Calculated properties

Compound  Space group  System  Theory  Remark  Result
ScHfP2  I41/amd  (110) surface, 5.5 Å film  HSE06  -  DOS near EF (about ±0.2 eV) 0.311 states/eV per atom
Y-Pd-Ag compound Y3PdAg2  P4/mmm  -  r2SCAN  -  DOS near EF (about ±0.4 eV) 0.687 states/eV per atom
barium vanadium cobalt oxide (BaV2CoO8)  P-3  -  SevenNet-0 (machine-learned potential)  doubtful: it relaxed to a cell whose proportions differ from the given one's by over 8%  lowest Γ-point phonon frequency excluding acoustic modes (imaginary reported as negative) 58.91 cm-1
Pd-Au-Bi compound PdAuBi4  P21/c  (010) surface, 3.4 Å thick layer  HSE06  doubtful: it includes the strain energy of another functional's geometry  surface energy per unit area 0.45 J/m²
Hf-Zr-Mo-Zn compound HfZrMoZn  F-43m  (110) surface, 4.7 Å thick layer  r2SCAN  -  DOS near EF (about ±0.2 eV) 1.187 states/eV per atom
scandium cobalt silicide (Sc3Co2Si4)  C2/m  (010) surface, 3.9 Å thick layer  HSE06  -  calculated electronic band gap 0.00 eV
lanthanum zinc oxide (La4Zn2O)  I4/mmm  -  GAM  -  DOS near EF (about ±0.2 eV) 0.843 states/eV per atom
AsC2InV4  P-6m2  (11-20) surface, 7.6 Å thick layer  PBEsol  -  DOS near EF (about ±0.2 eV) 0.893 states/eV per atom